[vdW-DF-C09] ordered Pt2Ge0.5Si0.5 (C2/m, monoclinic), neutral antisite Ge on the Si sublattice (GeSi), 24-atom supercell: mean density of states in a window of roughly ±0.4 eV centred on EF = 0.262 states/eV per atom
[PW91] hexagonal close-packed aluminum, neutral Al interstitial (Al_i), 72-atom supercell: mean density of states in a window of roughly ±0.4 eV centred on EF = 0.461 states/eV per atom
[r2SCAN meta-GGA] TiCu6Al (Pmm2, orthorhombic), neutral antisite Al on the Ti sublattice (AlTi), 32-atom supercell: mean density of states in a window of roughly ±0.4 eV centred on EF = 0.394 states/eV per atom
[DFT (PBE)] TaTi3Si2Ge2 (Pmmm, orthorhombic), neutral vacant Ti site (VTi) (site 1 of 3), 32-atom supercell: mean density of states in a window of roughly ±0.4 eV centred on EF = 0.633 states/eV per atom
[r2SCAN meta-GGA] orthorhombic tungsten semicarbide: mean density of states in a window of roughly ±0.4 eV centred on EF = 0.457 states/eV per atom
[WC] Cu3Ni (Pm-3m), Mn substituting for Cu, 4.17% Mn: mean density of states in a window of roughly ±0.4 eV centred on EF = 0.497 states/eV per atom, spin polarisation in the vicinity of the Fermi level = -5.74 %, M_tot per cell = 4.488 Bohr magnetons, maximum spin magnetic moment on a single atom = 3.361 Bohr magnetons
[r2SCAN meta-GGA] Au3AgIn (P3m1, trigonal), neutral vacant Au site (VAu) (next to 2 Ag, 6 Au and 3 In), 30-atom supercell (remark: doubtful): mean density of states in a window of roughly ±0.4 eV centred on EF = 0.362 states/eV per atom
[DFT (PBE)] potassium metal (K) (Fm-3m, cubic): mean density of states in a window of roughly ±0.4 eV centred on EF = 0.807 states/eV per atom, direction-averaged ωp = 4.167 eV, bulk resistivity × MFP, directional mean = 22.36 10⁻¹⁶ Ω m² [measured: K (Im-3m): plasma energy = 3.84 eV (300 K, extrapolated from infrared, Drude fit from infrared)]